Within GGA-PBEsol, rocksalt cesium hydride (Fm-3m, cubic) is found to have a B_0 of 10 GPa. Experiment gives CsH (Fm-3m) a bulk modulus of 8 GPa (NaCl structure).
Within GGA-PBEsol, B1 strontium telluride is found to have a B_0 of 36 GPa. When it is measured, the bulk modulus is 40 GPa.
Within HSE, cubic scandium mononitride (Fm-3m, cubic) (on the lattice of LuN) is found to have a calculated bandgap of 1.13 eV. In the lab, unstrained ScN (Fm-3m) shows a band gap of 0.9 eV.
Within GGA-PBEsol, marcasite-type iron diselenide is found to have a Hill-averaged shear modulus G_H of 102.9 GPa, an E_VRH of 247.6 GPa, a highest phonon frequency at q = 0 for the cell used in the calculation of 326.7 cm^-1, a Poisson's ratio (Hill) of 0.203, an aggregate compressional wave velocity V_P of 6.096 km s⁻¹ and a polycrystalline transverse sound velocity of 3.720 km s⁻¹.
Within PET-OMat-S (machine-learned potential), tetragonal NiPd (I4_1/amd, tetragonal) is found to have a Hill-averaged shear modulus G_H of 55.34 GPa, an E_VRH of 150.3 GPa, a C11 of 208.1 GPa, a C12 of 170.9 GPa, a C13 of 146.3 GPa and a C33 of 238.0 GPa.
Within GGA-PBEsol, cubic caesium cadmium chloride (Pm-3m, cubic) (remark: without LO-TO splitting) is found to have a highest optical phonon frequency at Γ of 234 cm^-1.
hexagonal TaWCo6 (P-6m2, hexagonal) was studied in LDA, where its mean density of states in a window of roughly ±0.2 eV centred on E_F equals 0.967 states/eV per atom.
Within PET-OMat-S (machine-learned potential), cubic ZrRu3 (Pm-3m, cubic) is found to have an aggregate compressional wave velocity V_P of 5.486 km s⁻¹, a polycrystalline transverse sound velocity of 2.752 km s⁻¹ and a Debye temperature from elastic constants of 368.2 K.
hexagonal AgGa (P-6m2, hexagonal) was studied in GGA-PBEsol, where its crystallographic density D_x equals 8.913 g/cm3, its mean nearest-neighbour distance equals 2.767 Å, its lattice parameter along the a axis equals 2.964 Å, its unit-cell parameter c equals 4.350 Å and its average nearest-neighbor distance at the 12-coordinate Ga site equals 2.865 Å.
gamma-molybdenum monocarbide (at 10 GPa) was studied in GGA-PBEsol, where its volume equals 9.9 Å³ per atom.
α-B (R-3m) (-3% biaxial strain in the (0001) plane) was studied in r²SCAN0, where its calculated bandgap equals 2.10 eV. In experiments on unstrained B (phase not stated), the band gap is 1.55 eV (298 K).
Within r²SCAN, NbRuSi (F-43m) (remark: without LO-TO splitting) is found to have a highest optical phonon frequency at Γ of 260 cm^-1.